DFT results

Crystal & Space group & Case & Theory & Surface energy [J/m²] \\
\hline
Ta2CrB2 & P4/mbm & (110) surface, no spin & DFT-r2SCAN & 3.95 \\
α-silver antimony sulfide(11-1) & C2/c, #15 & - & r2SCAN+rVV10 & 0.45 \\